First-principles data

formula	symmetry	case	method	remark	result	observed
Sn2Pb3Ge5	I-4m2	-	DFT-PBE	-	lowest optical phonon at the zone centre (negative if imaginary) 29.57 cm⁻¹	-
L21 Ni2MnIn	-	-	PET-OMat-S (machine-learned potential)	-	lowest optical phonon at the zone centre (negative if imaginary) 146.9 cm⁻¹	-
cubic NbC	-	(001) biaxial strain, ε = +0.75%	PET-OMat-S (machine-learned potential)	-	lowest optical phonon at the zone centre (negative if imaginary) 451.3 cm⁻¹	-
B4N3P	P-6m2	-	GFN1-xTB (tight binding)	doubtful: it relaxed to a cell whose proportions differ from the given one's by over 8%	lowest optical phonon at the zone centre (negative if imaginary) -734.3 cm⁻¹	-
ZrNiSn half-Heusler	-	(001) biaxial strain, ε = +1%	PET-MAD-S 1.6 (machine-learned potential)	-	lowest optical phonon at the zone centre (negative if imaginary) 186.4 cm⁻¹	-
ordered CuIn0.5Al0.5O2	C2/m	(001) biaxial strain, ε = -0.5%	SevenNet-0 (machine-learned potential)	-	lowest optical phonon at the zone centre (negative if imaginary) 98.86 cm⁻¹	-
ordered W0.5Mo0.5S2	-	nanosheet, biaxially strained in plane by +4%	DFT (LDA)	-	lowest optical phonon at the zone centre (negative if imaginary) 133.9 cm⁻¹	-
CdCl2	R-3m	fixed CdBr2 cell	PBE+D3(BJ)	-	lowest optical phonon at the zone centre (negative if imaginary) 116.4 cm⁻¹; mean electronic relative permittivity 3.122; long-wavelength refractive index (mean over directions) 1.767; birefringence (extraordinary less ordinary index) -0.250	unstrained CdCl2 (R-3m): refractive index 1.714 (at 589 nm, least principal value)
YBiAl2O6	P-3m1	-	MACE-MPA-0 (machine-learned potential)	-	lowest optical phonon at the zone centre (negative if imaginary) 75.41 cm⁻¹	-
Zn4SSe2Te	Pmm2	-	MACE-MPA-0 (machine-learned potential)	-	lowest optical phonon at the zone centre (negative if imaginary) 45.15 cm⁻¹	-
CdHgAsF	R3m	-	PET-MAD-S 1.6 (machine-learned potential)	-	lowest optical phonon at the zone centre (negative if imaginary) 14.39 cm⁻¹	-
TiSiC2	P3m1	(0001) biaxial strain, ε = +2%	DFT-PBE	-	lowest optical phonon at the zone centre (negative if imaginary) 207.2 cm⁻¹	-